compound  space group  theory  result  experiment
TiNbSiC  P-6m2, hexagonal  PET-OMat-S (machine-learned potential)  shear modulus (Hill average) 111.1 GPa; Young's modulus (Hill average) 276.8 GPa; elastic constant C11 288.6 GPa; elastic constant C12 104.8 GPa; elastic constant C13 128.1 GPa; elastic constant C33 339.8 GPa  -
Ti2NbRh3  P4/mmm, tetragonal  SevenNet-l3i5 (machine-learned potential)  shear modulus (Hill average) 37.18 GPa; Young's modulus (Hill average) 105.3 GPa; elastic constant C11 240.7 GPa; elastic constant C12 191.7 GPa; elastic constant C13 194.9 GPa; elastic constant C33 245.6 GPa  -
Sr2La2Ag2Se3S3  Cm, monoclinic  PET-OMAD-S (machine-learned potential)  shear modulus (Hill average) 16.83 GPa; Young's modulus (Hill average) 44.35 GPa; highest zone-centre vibration of the computed cell 266.3 cm⁻¹; energy of mixing from SrLaAgSe3 and SrLaAgS3 in the C2/m structure 15.29 meV/atom; Poisson's ratio (Hill average) 0.317; longitudinal speed of sound in a polycrystal 3.416 km/s  -
SrSO4  I41/amd  DFT (r2SCAN)  shear modulus (Hill average) 20.31 GPa; Young's modulus (Hill average) 55.71 GPa; elastic constant C11 137.9 GPa; elastic constant C12 9.32 GPa; elastic constant C13 44.97 GPa  SrSO4 (celestite, Pnma): shear modulus 21.4 GPa (isotropic polycrystal average)
chalcopyrite MgSiAs2  I-42d  PET-OMAD-S (machine-learned potential)  shear modulus (Hill average) 24.03 GPa; Young's modulus (Hill average) 63.58 GPa; elastic constant C11 89.81 GPa; elastic constant C12 44.77 GPa; elastic constant C13 52.32 GPa; elastic constant C33 65.38 GPa  -
RbMgAgTe2  I-4m2, tetragonal  PET-OMat-S (machine-learned potential)  shear modulus (Hill average) 8.14 GPa; Young's modulus (Hill average) 21.39 GPa; elastic constant C11 45.82 GPa; elastic constant C12 7.10 GPa; elastic constant C13 10.27 GPa; elastic constant C33 28.40 GPa  -
Cs3NaSe  Pm-3m, cubic  PET-MAD-S 1.6 (machine-learned potential)  shear modulus (Hill average) 2.56 GPa; Young's modulus (Hill average) 6.80 GPa; elastic constant C11 17.06 GPa; elastic constant C12 1.46 GPa; elastic constant C44 0.93 GPa; Poisson's ratio (Hill average) 0.330  -
Bi2ScAlO6  R3, rhombohedral  DFT (PBEsol)  shear modulus (Hill average) 61.07 GPa; Young's modulus (Hill average) 156.9 GPa; highest zone-centre vibration of the computed cell 692.2 cm⁻¹; energy of mixing from BiAlO3 and BiScO3 in the R3c structure 7.273 meV/atom; Poisson's ratio (Hill average) 0.285; longitudinal speed of sound in a polycrystal 5.051 km/s  -
LuSc3S4F4  I4mm, tetragonal  SevenNet-0+D3(BJ) (machine-learned potential)  shear modulus (Hill average) 44.73 GPa; Young's modulus (Hill average) 120.0 GPa; highest zone-centre vibration of the computed cell 419.4 cm⁻¹; energy of mixing from ScSF and LuSF in the P4/nmm structure -1.953 meV/atom; Poisson's ratio (Hill average) 0.341; longitudinal speed of sound in a polycrystal 6.050 km/s  -
Cs5HBr4  I4/m, tetragonal  DFT (PBEsol)  shear modulus (Hill average) 5.78 GPa; Young's modulus (Hill average) 14.78 GPa; elastic constant C11 23.91 GPa; elastic constant C12 6.08 GPa; elastic constant C13 2.99 GPa; elastic constant C33 28.41 GPa  -
Sr4Zr3PbO12  P-1  SevenNet-0 (machine-learned potential)  shear modulus (Hill average) 70.07 GPa; Young's modulus (Hill average) 179.6 GPa; highest zone-centre vibration of the computed cell 734.1 cm⁻¹; energy of mixing from SrZrO3 and SrPbO3 in the Pnma structure 8.483 meV/atom; Poisson's ratio (Hill average) 0.281; longitudinal speed of sound in a polycrystal 6.281 km/s  -
Ba2HfS2Se2  I4/mmm, tetragonal  PET-OMat-S (machine-learned potential)  shear modulus (Hill average) 27.02 GPa; Young's modulus (Hill average) 69.13 GPa; elastic constant C11 112.4 GPa; elastic constant C12 28.48 GPa; elastic constant C13 25.10 GPa; elastic constant C33 90.49 GPa  -